Task: estimate the TASK on r2SCAN geometries result for α-Ga2O3 (R-3c) doped with H on 1.04% of the O sites (6.5×10²⁰ cm⁻³) (periodic array of neutral dopants, at the undoped r2SCAN lattice, no spin-orbit coupling) (remark: the same calculation in HSE06 missed its lab check; the Fermi level is uncertain).
Answer: Fermi energy measured from the top of the valence band 5.376 eV

Q: What does DFT (r2SCAN) give for the point defect Hf_Al in cubic Al2Pt (Fm-3m, cubic)?
A: The Hf Bader charge is 1.76 e, the Hf site moment, m(Hf) is 0 μB, the relaxation volume is 8.7 Å3, the d_min(Hf-Pt) is 2.61 Å and the d_min(Hf-Al) is 3.04 Å.